Computed values

| Formula | Symmetry | Case | Method | Remark | Surface energy [J/m2] |
|---|---|---|---|---|---|
| orthorhombic Fe5Si(0 1 0) surface | Cmmm | 11.8 Å thin film | DFT-HSE06 | doubtful: it includes the strain energy of another functional's geometry | 2.59 |
| orthorhombic Sr3Mg2Au3Sn(0 1 0) surface | Amm2 | 6.7 Å thin film | r2SCAN+SOC | doubtful: it includes the strain energy of another functional's geometry | 0.83 |
| Pt5Ni | P-62m | (10-10) surface, 8.1 Å film | PET-OMat-S (machine-learned potential) | - | 1.93 |
| rhombohedral Hf4C3(11-20) surface | R-3m | 8.2 Å thin film | DFT-HSE06 | doubtful: it includes the strain energy of another functional's geometry | 3.17 |
| monoclinic Hf3Ti2TaN6(0 1 0) surface | C2/m | 14.0 Å thin film | HISS | doubtful: it includes the strain energy of another functional's geometry | 2.70 |
| hexagonal CoV(10-10) surface | P63/mmc | 4.1 Å thin film | DFT-r2SCAN | doubtful | 2.88 |
| SrPd2In | P63/mmc | (10-10) surface, 4.0 Å film | DFT-HSE06 | doubtful: it includes the strain energy of another functional's geometry | 1.05 |
| SrMg2O3 | Immm | (010) surface, 4.1 Å film | SevenNet-0+D3(BJ) (machine-learned potential) | - | 1.14 |
| orthorhombic In3NP2(1 1 0) surface | Cmc21 | 7.7 Å thin film | MACE-MPA-0 (machine-learned potential) | - | 0.52 |
| cubic Rh2CuAl(1 1 0) surface | Fm-3m | 10.4 Å thin film | r2SCAN+D3(BJ) | - | 2.57 |
| tetragonal SrNi2Ga2(1 0 0) surface | P4/nmm | 6.3 Å thin film | OFR2 | doubtful: it includes the strain energy of another functional's geometry | 1.09 |
| monoclinic Ba5SnS6(0 1 0) surface | C2/m | 6.6 Å thin film | DFT-HSE06 | - | 0.72 |